Simulation summary

* TaP (I4<sub>1</sub>md), substrate-free layer, 1.14 nm thick, parallel to the (001) plane, asymmetric slab of 8 atomic layers, ordered H adlayer (9 atoms/nm²) on the Ta-terminated top surface: RPBE on rescaled r2SCAN geometries (remark: not checked against measurements) adsorption energy per H atom relative to ½ H<sub>2</sub> (negative = bound, no ZPE) -0.90 eV